First-principles data

HSE predicts that N substituting for Se (N_Se) in Hg4BeSe5 (I-4) (Wyckoff site 8g, x = 0.08, y = 0.82, z = 0.79) has a (+/-) thermodynamic transition level above the valence band edge of 0.26 eV and a (+/-) thermodynamic transition level below the conduction band edge of 0.36 eV.
r2SCAN+rVV10 with HSE06 band edges predicts that a vacant Mg site (Va_Mg) in Mg2P2Se6 (R-3) (remark: further charges may be stable) has a (+/0) thermodynamic transition level above the valence band edge of 0.28 eV and a (+/0) thermodynamic transition level below the conduction band edge of 2.73 eV.
DD-RSH-CAM predicts that the H interstitial (H_i) in YAl7N8 (Cm) has a (+/-) thermodynamic transition level above the valence band edge of 3.66 eV and a (+/-) thermodynamic transition level below the conduction band edge of 1.56 eV.
HSE gives N substituting for P (N_P) in Sr3P4 (Fdd2) (16b site (0.09, 0.17, 0.99)) a (2+/+) thermodynamic transition level above the valence band edge of 0.06 eV, a (2+/+) thermodynamic transition level below the conduction band edge of 1.43 eV, a (+/0) thermodynamic transition level above the valence band edge of 0.47 eV and a (+/0) thermodynamic transition level below the conduction band edge of 1.03 eV.
r2SCAN with HSE06 band edges gives F on S's site in Cu2ZnIn2S5 (Cm) (site 2a at 0.5 0 0.77) a (+/0) thermodynamic transition level above the valence band edge of 1.14 eV and a (+/0) thermodynamic transition level below the conduction band edge of 0.02 eV.
HSE gives a S-on-Zn antisite defect (S_Zn) in CdZn2S3 (Cc) (4a position with (x, y, z) = (0.0, 0.25, 0.5)) a (-/2-) thermodynamic transition level above the valence band edge of 1.91 eV and a (-/2-) thermodynamic transition level below the conduction band edge of 0.91 eV.
r2SCAN with HSE06 band edges gives F on As's site in BaZnAsF (P4/nmm) (remark: further charges may be stable) a (2+/0) thermodynamic transition level above the valence band edge of 0.49 eV and a (2+/0) thermodynamic transition level below the conduction band edge of 0.51 eV.
HSE predicts that Ag vacancy in AgCuAl2S4 (I-42m) has a (0/-) thermodynamic transition level above the valence band edge of 0.25 eV and a (0/-) thermodynamic transition level below the conduction band edge of 2.33 eV.
HSE predicts that a vacant P site (Va_P) in Sb4(P2Se6)3 (P21/c) (4e Wyckoff site, (x, y, z) = (0.25, 0.65, 0.69)) has a (+/-) thermodynamic transition level above the valence band edge of 1.21 eV and a (+/-) thermodynamic transition level below the conduction band edge of 0.86 eV.
r2SCAN with HSE06 band edges predicts that Mg on Nd's site in NdBi2O4Br (P4/mmm) (remark: further charges may be stable; 4f levels left out) has a (2+/+) thermodynamic transition level above the valence band edge of 0.50 eV, a (2+/+) thermodynamic transition level below the conduction band edge of 1.64 eV, a (+/-) thermodynamic transition level above the valence band edge of 0.60 eV and a (+/-) thermodynamic transition level below the conduction band edge of 1.54 eV.
HSE gives As substituting for N (As_N) in w-aluminium nitride (remark: As_N can rearrange into a lower defect) a (3+/2+) thermodynamic transition level above the valence band edge of 0.38 eV, a (3+/2+) thermodynamic transition level below the conduction band edge of 5.22 eV, a (2+/+) thermodynamic transition level above the valence band edge of 0.62 eV, a (2+/+) thermodynamic transition level below the conduction band edge of 4.98 eV, a (+/0) thermodynamic transition level above the valence band edge of 1.25 eV and a (+/0) thermodynamic transition level below the conduction band edge of 4.35 eV.
r²SCAN predicts that the Cl–C complex (Cl_O–C_O) in beta-gallium sesquioxide (C2/m) has a (+/-) thermodynamic transition level above the valence band edge of 2.32 eV.
PBE0 gives B on Si's site next to Mg on Si's site in beta-Si3N4 (P63/m) a (0/2-) thermodynamic transition level above the valence band edge of 1.45 eV and a (2-/3-) thermodynamic transition level above the valence band edge of 3.03 eV.
r2SCAN with HSE06 band edges predicts that N on O's site in SrY2O4 (Fd-3m) has a (0/-) thermodynamic transition level above the valence band edge of 2.27 eV and a (0/-) thermodynamic transition level below the conduction band edge of 3.01 eV.
HSE gives interstitial H in K2Te3 (Pnma) a (+/-) thermodynamic transition level above the valence band edge of 0.76 eV and a (+/-) thermodynamic transition level below the conduction band edge of 0.50 eV.
r2SCAN+rVV10 with HSE06 band edges predicts that a vacant K site (Va_K) in KDyS2 (R-3m) (remark: 4f levels left out) has a (+/0) thermodynamic transition level above the valence band edge of 0.23 eV, a (+/0) thermodynamic transition level below the conduction band edge of 2.99 eV, a (0/-) thermodynamic transition level above the valence band edge of 0.34 eV and a (0/-) thermodynamic transition level below the conduction band edge of 2.88 eV.
DD-RSH-CAM predicts that Sb substituting for Sn (Sb_Sn) in Sr2SnS4 (Ama2) has a (+/-) thermodynamic transition level above the valence band edge of 2.79 eV and a (+/-) thermodynamic transition level below the conduction band edge of 1.52 eV.
DD-RSH-CAM predicts that Li substituting for Sr (Li_Sr) in tetragonal strontium hafnium oxide (remark: The perfect crystal gains by a distortion that a defect or a carrier set off in another calculation, so it is probably unstable at 0 K, and these numbers are for the undistorted form) has a (+/0) thermodynamic transition level above the valence band edge of 1.46 eV, a (+/0) thermodynamic transition level below the conduction band edge of 5.59 eV, a (0/-) thermodynamic transition level above the valence band edge of 1.78 eV and a (0/-) thermodynamic transition level below the conduction band edge of 5.28 eV.
r2SCAN with HSE06 band edges gives Cr substituting for Ca (Cr_Ca) in Sr4CaO5 (I4/m) (remark: further charges may be stable) a (4+/3+) thermodynamic transition level above the valence band edge of 0.45 eV, a (4+/3+) thermodynamic transition level below the conduction band edge of 4.44 eV, a (3+/2+) thermodynamic transition level above the valence band edge of 1.13 eV, a (3+/2+) thermodynamic transition level below the conduction band edge of 3.76 eV, a (2+/+) thermodynamic transition level above the valence band edge of 1.72 eV and a (2+/+) thermodynamic transition level below the conduction band edge of 3.17 eV.
r2SCAN+rVV10 with HSE06 band edges predicts that F substituting for S (F_S) in HgCd2SeS2 (Cmc21) has a (+/-) thermodynamic transition level above the valence band edge of 1.27 eV and a (+/-) thermodynamic transition level below the conduction band edge of 0.12 eV.
r2SCAN with HSE06 band edges gives Al substituting for Si (Al_Si) in Ba3Ca2Si2N6 (C2/c) a (0/-) thermodynamic transition level above the valence band edge of 0.63 eV and a (0/-) thermodynamic transition level below the conduction band edge of 2.00 eV.
HSE gives the H–H complex (H_i–H_i) in low quartz (silicon(IV) oxide) (remark: the host may rearrange around H_i–H_i(-2)) a (0/2-) thermodynamic transition level above the valence band edge of 7.29 eV and a (0/2-) thermodynamic transition level below the conduction band edge of 0.49 eV.
DD-RSH-CAM gives the H interstitial (H_i) in AgIn(SO4)2 (C2/m) a (+/-) thermodynamic transition level above the valence band edge of 5.20 eV and a (+/-) thermodynamic transition level below the conduction band edge of 1.88 eV.
DD-RSH-CAM predicts that the H interstitial (H_i) in Zn5Se4S (R3m) has a (+/-) thermodynamic transition level above the valence band edge of 2.08 eV and a (+/-) thermodynamic transition level below the conduction band edge of 1.00 eV.